DFT results

## Ba2CaCl6 [P-62m]
the Bethe-Salpeter equation (on r2SCAN's bands) results
E_b^BSE (lowest singlet exciton): 0.573 eV
E(S_1) − E(T_1): 22.5 meV

## GeICl [P3m1]
the Bethe-Salpeter equation (on r2SCAN's bands) results
E_b^BSE (lowest singlet exciton): 0.187 eV

## RbH2PO3 [P1], gap: G0W0
the Bethe-Salpeter equation (on r2SCAN's bands) results
E_b^BSE (lowest singlet exciton): 1.891 eV
E(first bright exciton) − E(S_1): 0.000 meV
E(first non-dark singlet) − E(S_1): 0.000 meV
total oscillator strength of the first bright excitonic transition: 0.21 per nm³
lowest bright exciton oscillator strength for optimally polarised light: 0.6 per nm³
E(S_1) − E(T_1): 294.2 meV

## AgCaF3 [R3c]
the Bethe-Salpeter equation (on r2SCAN's bands) results
E_b^BSE (lowest singlet exciton): 1.760 eV
E(S_1) − E(T_1): 425.4 meV